Simulation summary

| crystal | space group | case | theory | remark | result |
|---|---|---|---|---|---|
| Nb₃Mo₉Al₄ | No. 115 | - | r2SCAN | - | mean density of states in a window of roughly ±0.4 eV centred on EF 0.502 states/eV per atom |
| In | No. 176 | - | HSEsol | - | mean density of states in a window of roughly ±0.4 eV centred on EF 0.425 states/eV per atom |
| Zr5Pb3Se | P63/mcm | P substituting for Se, 1 in 4 | r²SCAN+SOC | - | mean density of states in a window of roughly ±0.4 eV centred on EF 0.474 states/eV per atom |
| Zr₃Co₂Ag | No. 123 | - | PBEsol | doubtful: the cells may be in different spin or electronic states, so their differences needn't come from the stated change | mean density of states in a window of roughly ±0.4 eV centred on EF 1.127 states/eV per atom |
| ordered InSbSe₁.₅Te₁.₅ | No. 1 | - | r2SCAN | - | mean density of states in a window of roughly ±0.4 eV centred on EF 0.250 states/eV per atom |
| ordered Si₀.₅Ge₈.₅C | No. 8 | close pair | r2SCAN | - | mean density of states in a window of roughly ±0.4 eV centred on EF 0.068 states/eV per atom; E(pair) − E(isolated defects) 0.370 eV |
| HfTiP | P31m | neutral P vacancy (next to 3 Hf and 6 Ti), 27-atom cell | rev-vdW-DF2 | - | mean density of states in a window of roughly ±0.4 eV centred on EF 0.632 states/eV per atom |
| Zr₂TiMnS₆ | No. 146 | - | PBEsol | - | mean density of states in a window of roughly ±0.4 eV centred on EF 0.499 states/eV per atom; spin polarization near EF -18.34 %; largest on-site spin moment 3.655 μB |
| PbO₂ | No. 62 | - | MS0 | doubtful: the average over energy may be far from the value at the Fermi level itself, and can even change the other way | mean density of states in a window of roughly ±0.4 eV centred on EF 0.608 states/eV per atom |
| NbRu5NiAl5 | I-4m2 | neutral Al vacancy (site 3 of 3), 24-atom cell | PBEsol | - | mean density of states in a window of roughly ±0.4 eV centred on EF 0.634 states/eV per atom |
| ZrCl | - | neutral V_Zr defect in a sheet, 36-atom cell | PBEsol | - | mean density of states in a window of roughly ±0.4 eV centred on EF 0.469 states/eV per atom |
| Ta₃Mo₃C₄N₂ | No. 3 | - | HSE06 | - | mean density of states in a window of roughly ±0.4 eV centred on EF 0.272 states/eV per atom; mixing enthalpy with respect to Pmm2 TaMoN₂ and Pmm2 TaMoC₂ -137.4 meV/atom |
| Hf3ZrTaS10 | P3m1 | neutral S vacancy (site 4 of 10), 45-atom cell | r²SCAN+D3(BJ) | - | mean density of states in a window of roughly ±0.4 eV centred on EF 0.187 states/eV per atom |
| SrAu₂Ga | No. 194 | Ag_Au defect, 1 in 16 | HSE06 | - | mean density of states in a window of roughly ±0.4 eV centred on EF 0.389 states/eV per atom |
| BaIrP | P213 | neutral Ba vacancy, 48-atom cell | HSE06 | - | mean density of states in a window of roughly ±0.4 eV centred on EF 0.332 states/eV per atom |
| HfZr2Ti3N6 | P2/m | C substituting for N (next to 4 Ti and 2 Zr), 1 in 12 | HSE06 | - | mean density of states in a window of roughly ±0.4 eV centred on EF 0.308 states/eV per atom |
| NiCuTe₄ | No. 10 | - | PBEsol | - | mean density of states in a window of roughly ±0.4 eV centred on EF 0.578 states/eV per atom |
| MgPd₂As | No. 62 | neutral Mg_As defect, 32-atom cell | r2SCAN | - | mean density of states in a window of roughly ±0.4 eV centred on EF 0.325 states/eV per atom |
| ZrTa₃C₄ | No. 139 | - | r²SCAN+D3(BJ)-ATM+SOC | - | mean density of states in a window of roughly ±0.4 eV centred on EF 0.288 states/eV per atom |
| TaNbNi | No. 69 | - | HSE06 | - | mean density of states in a window of roughly ±0.4 eV centred on EF 0.729 states/eV per atom |
| ordered Ta₀.₆₂₅Nb₀.₃₇₅C | No. 166 | N_C defect (site 1 of 4), 4.17% N | r²SCAN+SOC | - | mean density of states in a window of roughly ±0.4 eV centred on EF 0.321 states/eV per atom |
| TiMo₂Mn | No. 216 | neutral Ti_Mn defect, 32-atom cell | r²SCAN+rVV10 | - | mean density of states in a window of roughly ±0.4 eV centred on EF 0.718 states/eV per atom |
| TiCoNiZn | F-43m | neutral Zn vacancy, 32-atom cell | MS-PBEl | - | mean density of states in a window of roughly ±0.4 eV centred on EF 0.698 states/eV per atom |
| TaW₃S₇Se | No. 6 | neutral V_W defect (next to 4 S and 2 Se), 24-atom cell | rVV10 | - | mean density of states in a window of roughly ±0.4 eV centred on EF 0.423 states/eV per atom |
| Ti₂CoAl₂ | No. 107 | - | WC | - | mean density of states in a window of roughly ±0.4 eV centred on EF 0.826 states/eV per atom |
| Nb₃Mo | No. 225 | Mn_Mo defect, 1 in 8 | PBEsol | - | mean density of states in a window of roughly ±0.4 eV centred on EF 1.042 states/eV per atom |
| Zr₂RuZn | No. 123 | Pt_Ru defect, 1 in 8 | HSE06 | - | mean density of states in a window of roughly ±0.4 eV centred on EF 0.399 states/eV per atom |
| CsCo₂Se₂ | No. 139 | Zn_Co defect, 25% Zn | vdW-DF | - | mean density of states in a window of roughly ±0.4 eV centred on EF 0.632 states/eV per atom; spin polarization near EF -79.46 %; total spin magnetic moment of the cell 6.995 μB; largest on-site spin moment 1.998 μB |
| YAu3Ga2 | C2/m | - | PBEsol | - | mean density of states in a window of roughly ±0.4 eV centred on EF 0.347 states/eV per atom |
| W₂B | No. 140 | Se_B defect, 1 in 8 | TM | - | mean density of states in a window of roughly ±0.4 eV centred on EF 0.557 states/eV per atom |
| Sc₃NiAu₂ | No. 123 | - | vdW-DF-cx | - | mean density of states in a window of roughly ±0.4 eV centred on EF 0.804 states/eV per atom |
| ordered ScZrSe₁.₅S₁.₅ | No. 6 | - | r2SCAN | - | mean density of states in a window of roughly ±0.4 eV centred on EF 0.270 states/eV per atom; polycrystalline shear modulus in the Voigt-Reuss-Hill approximation 37.58 GPa; modulus of elasticity (Hill average) 89.41 GPa; mixing enthalpy with respect to P6̄c2 ScZrSe₃ and P6̄c2 ScZrS₃ 3.701 meV/atom; Poisson's ratio (Hill) 0.190; polycrystalline longitudinal elastic wave velocity vl 4.754 km/s |